Simulation summary

With transition-state theory on rev-vdW-DF2//r²SCAN+rVV10 (no better than guessing on published processes), we obtain for the initial uptake of tetrakis(dimethylamido)hafnium after the inhibitor acetic acid (100 Pa; a layer with a one-molecule gap in each cell wherever it stays) on clean W(110) versus β-Si$_{3}$N$_{4}$(0001) with surface densities of 6.0 nm⁻² OH and 6.0 nm⁻² NH (precursor at 10 Pa) (remark: this method missed its lab check on sticking probabilities; first steps on ideal surfaces, not a film's selectivity; the slab has a lower form; this approach missed its lab check on selectivity; uptake on W(110) is rough) a decades of uptake selectivity, W(110) over hydroxylated Si$_{3}$N$_{4}$, at 150 °C of -32.1, a decades of uptake selectivity, W(110) over hydroxylated Si$_{3}$N$_{4}$, at 250 °C of -28.0 and a decades of uptake selectivity, W(110) over hydroxylated Si$_{3}$N$_{4}$, at 350 °C of -24.9.